DFT results

## 4H-SiC (P63mc), Pt on C's site, 4H polytype, quasi-cubic (k) C site, charge +2
HSE06 (partly with r2SCAN force constants) + T-matrix results
remark: not checked against measurements; the defect's scattering is probably a little low; a weak resonance can come from the cell's size; from a small supercell, whose images affect the defect strongly
frequency of resonant phonon scattering: 2.5 THz

## diamond cubic Si (Fd-3m), interstitial Na, charge +1
r2SCAN + T-matrix results
remark: not checked against measurements
frequency of resonant phonon scattering: 8.0 THz

## C (Fd-3m), Ru on C's site, neutral
PBEsol (partly with r2SCAN force constants) + T-matrix results
remark: not checked against measurements; from a small supercell, whose images affect the defect strongly
frequency of resonant phonon scattering: 6.1 THz

## w-AlN, vanadium-for-aluminum substitution, neutral, 2 unpaired electrons
PBEsol (partly with r2SCAN force constants) + T-matrix results
remark: not checked against measurements; leaves out scattering by the defect's spin or reorientation
frequency of resonant phonon scattering: 4.1 THz

## rutile SnO2 (P42/mnm), Hf on Sn's site, neutral
PBEsol (partly with r2SCAN force constants) + T-matrix results
remark: not checked against measurements
frequency of resonant phonon scattering: 2.2 THz

## wurtzite InN (P63mc), vacancy on N's site, charge +3
r2SCAN + T-matrix results
remark: not checked against measurements; the defect's scattering is probably a little low; a weak resonance can come from the cell's size; a lower structure may have been missed; this charge state may not be the stable one
frequency of resonant phonon scattering: 1.8 THz

## sapphire (Al2O3), silicon-for-oxygen substitution, charge +4, Si relaxed off the site, like an interstitial beside a vacancy
PBEsol (partly with r2SCAN force constants) + T-matrix results
remark: not checked against measurements; the defect's scattering is probably a little low; a weak resonance can come from the cell's size
frequency of resonant phonon scattering: 3.4 THz

## hexagonal GaN, mercury-for-gallium substitution, charge -1
PBEsol (partly with r2SCAN force constants) + T-matrix results
remark: not checked against measurements; the defect's scattering is probably a little low; a weak resonance can come from the cell's size; from a small supercell, whose images affect the defect strongly
frequency of resonant phonon scattering: 2.0 THz

## diamond-cubic Ge (Fd-3m, no. 227), substitutional rhenium atom, charge -1
PBEsol (partly with r2SCAN force constants) + T-matrix results
remark: not checked against measurements; the host's gap nearly or wholly closes in this functional
frequency of resonant phonon scattering: 1.6 THz

## rhombohedral ZnInGaO4 (R3m, no. 160), platinum-for-zinc substitution, ordered model, charge +2, 2 unpaired electrons
r2SCAN + T-matrix results
remark: not checked against measurements; the defect's scattering is probably a little low; a weak resonance can come from the cell's size; leaves out scattering by the defect's spin or reorientation; the real, disordered material conducts heat much less well
frequency of resonant phonon scattering: 1.2 THz

## MgO (Fm-3m), interstitial Cu, charge +1
HSE06 (partly with r2SCAN force constants) + T-matrix results
remark: not checked against measurements; the defect's scattering is probably a little low; a weak resonance can come from the cell's size; rough, as an atom is too loosely held to be harmonic
frequency of resonant phonon scattering: 1.6 THz

## cubic AlSb (F-43m, no. 216), hydrogen-for-antimony substitution, charge -2, H relaxed off the site, like an interstitial beside a vacancy
HSE06 (partly with r2SCAN force constants) + T-matrix results
remark: not checked against measurements; the defect's scattering is probably a little low; a weak resonance can come from the cell's size; from a small supercell, whose images affect the defect strongly; rough, as an atom is too loosely held to be harmonic
frequency of resonant phonon scattering: 0.70 THz

## zinc-blende InP (F-43m), interstitial Cu, charge +1
r2SCAN + T-matrix results
remark: not checked against measurements; the defect's scattering is probably a little low; a weak resonance can come from the cell's size; rough, as an atom is too loosely held to be harmonic
frequency of resonant phonon scattering: 1.3 THz

## rutile GeO2 (P42/mnm, no. 136), indium-for-germanium substitution, charge -1
PBEsol (partly with r2SCAN force constants) + T-matrix results
remark: not checked against measurements; the defect's scattering is probably a little low; a weak resonance can come from the cell's size
frequency of resonant phonon scattering: 3.0 THz

## zinc-blende GeSi (F-43m), Be on Ge's site, ordered model, charge -2
PBEsol (partly with r2SCAN force constants) + T-matrix results
remark: not checked against measurements; from a small supercell, whose images affect the defect strongly; the real, disordered material conducts heat much less well
frequency of resonant phonon scattering: 4.4 THz

## zinc-blende AlP (F-43m, no. 216), fluorine-for-phosphorus substitution, neutral, F relaxed off the site, like an interstitial beside a vacancy
PBEsol (partly with r2SCAN force constants) + T-matrix results
remark: not checked against measurements
frequency of resonant phonon scattering: 5.9 THz

## β-Si3N4 (P63/m), Ge on Si's site, neutral
HSE06 (partly with r2SCAN force constants) + T-matrix results
remark: not checked against measurements; this method makes the pure crystal's conductivity far too high
frequency of resonant phonon scattering: 5.3 THz

## monoclinic Ga2O3, erbium-for-gallium substitution, octahedral Ga site, neutral
PBEsol (partly with r2SCAN force constants) + T-matrix results
remark: not checked against measurements
frequency of resonant phonon scattering: 1.9 THz

## zinc-blende GaAs, hydrogen in an interstitial position, charge +1
PBEsol (partly with r2SCAN force constants) + T-matrix results
remark: not checked against measurements; the defect's scattering is probably a little low; a weak resonance can come from the cell's size; from a small supercell, whose images affect the defect strongly; rough, as an atom is too loosely held to be harmonic
frequency of resonant phonon scattering: 1.4 THz

## wurtzite BeO, arsenic-for-oxygen substitution, charge -1
PBEsol (partly with r2SCAN force constants) + T-matrix results
remark: not checked against measurements; the defect's scattering is probably a little low; a weak resonance can come from the cell's size; the change in the bonds probably reaches beyond the atoms calculated
frequency of resonant phonon scattering: 5.0 THz